Simulation summary

* Sr2CN2H2 (P-3m1): DFT-r2SCAN enthalpy of formation -0.9 eV/atom
* tetragonal Ca2Ir4ZnSi3 (P-4m2, no. 115): TPSS (remark: doubtful: it includes the strain energy of another functional's geometry) enthalpy of formation -0.7 eV/atom
* tetragonal Ti3Co2Cu (P4/mmm, no. 123): DFT-HSE06 enthalpy of formation 0.0 eV/atom
* Pd6AlPb (Amm2): DFT-r2SCAN enthalpy of formation -0.5 eV/atom
* hexagonal Hf7P3 (P6_3mc, no. 186): r2SCAN+SOC (remark: doubtful: it includes the strain energy of another functional's geometry) enthalpy of formation -0.9 eV/atom
* tetragonal Ni5In2Sn (I4/mmm, no. 139): DFT-PBEsol enthalpy of formation -0.1 eV/atom
* trigonal ZrTaCSn (P3m1, no. 156), P3m1 atomic arrangement with 33% mixed pairs: MACE-MPA-0 (machine-learned potential) enthalpy of formation -0.6 eV/atom
* orthorhombic Al8P5As3 (Amm2, no. 38): DFT-r2SCAN enthalpy of formation -0.7 eV/atom
* hexagonal CsScTe2 (P6_3/mmc, no. 194): rev-vdW-DF2 (remark: doubtful: it includes the strain energy of another functional's geometry) enthalpy of formation -1.3 eV/atom
* monoclinic IrSbTe (P2_1/c, no. 14): PET-MAD-S 1.6 (machine-learned potential) enthalpy of formation -0.5 eV/atom
* TaCr5 (Cmmm): DFT-PBEsol enthalpy of formation 0.1 eV/atom
* rhombohedral AgCu3S2 (R-3m, no. 166): DFT-PBEsol enthalpy of formation 0.0 eV/atom